Compound & Space group & System & measured & Method & Remark & Result \\
\hline
orthorhombic Tb2NiGa & #38 & - & - & r2SCAN meta-GGA & - & volume 22.0 Å³ per atom \\
tetragonal ZrGaGe & #141 & - & - & r2SCAN meta-GGA & - & mass density 7.11 g/cm^3; ΔE vs. competing phases 39 meV atom⁻¹; cohesive energy 4.74 eV per atom; density of states at the Fermi level 0.47 per eV per atom \\
chalcopyrite LiInTe2 & I-42d & - & density 4.87 g/cm³ (tetragonal) & r2SCAN meta-GGA & - & mass density 4.69 g/cm^3; ΔE vs. competing phases -39 meV atom⁻¹; cohesive energy 2.91 eV per atom \\
hexagonal AcIr3Ga2 & #191 & (20-21)-oriented surface & - & r2SCAN meta-GGA & - & E_surf 1.56 J m⁻² \\
monoclinic Ag2In2GeS6 & #9 & (1 1 0)-oriented surface & - & r2SCAN meta-GGA & may be polar & E_surf 0.40 J m⁻² \\
triclinic Pb3TiO5 & #1 & - & - & r2SCAN meta-GGA & - & rigidity modulus 13 GPa; Young's modulus of elasticity 33 GPa \\
Pr3Cu4Si4 & Immm & (121) surface & - & r2SCAN meta-GGA & - & E_surf 1.22 J m⁻² \\
cubic Sc6Pd7Al16 & #225 & - & - & r2SCAN meta-GGA & - & formation energy per atom -0.77 eV per atom \\
cubic CdTe & #216 & Cl interstitial & - & the study of a defect (r2SCAN, against HSE06's band edges) & - & defect formation energy (DFE) with EF at the center of the band gap, under defect-favoring growth conditions 1.67 eV; midgap interstitial formation energy E_form relative to the elemental phase 0.17 eV \\
rhombohedral Sb2Se3 & R-3m & - & Sb2Se3 (Pnma): density 5.81 g/cm³ (300 K) & r2SCAN+D4 & - & mass density 5.83 g/cm^3 \\
monoclinic BaTi2O5 & #5 & (0 0 1)-oriented surface & - & r2SCAN meta-GGA & - & E_surf 0.81 J m⁻² \\
orthorhombic PrPd2Cu3 & #44 & (1 0 1)-oriented surface & - & RPA, on RPBE's structures & - & adsorption energy ΔE_ads of H at the random-phase approximation (RPA) level -0.54 eV; RPA adsorption energy of CO -0.54 eV; E_ads(H) − E_ads(CO) (RPA) 0.00 eV \\
triclinic Na12Co4TaO4(CO3)4(PO4)3 & #1 & - & - & r2SCAN+U & - & formation energy per atom -2.13 eV per atom \\
Rh & Fm-3m & neutral Rh vacancy, Rh-rich & Rh (Fm-3m): vacancy formation energy 1.9 eV (from non-linear high-temperature specific heat, modulation calorimetry) & r2SCAN meta-GGA & - & energy of formation 1.78 eV \\
tetragonal Mg3CdS4 & #115 & neutral Cd monovacancy & - & r2SCAN+rVV10 & - & change in total supercell magnetisation on introducing a vacancy 0.00 μB \\
cubic BaSr15Ge16O48 & #225 & - & - & r2SCANh & - & formation energy per atom -2.44 eV per atom \\